Simulation summary

Q: What does r2SCAN with semicore states give for a Ga atom (bonded to 4 O at 1.82 to 1.92 Å) in a-InGaZnO4 at a low density of 5.24 g/cm³ (pristine, quenched model 7) (remark: such values missed their lab check; a learned potential made the glass)?
A: The ⁷¹Ga quadrupole coupling C_Q (eQV_zz/h) is 16.0 MHz.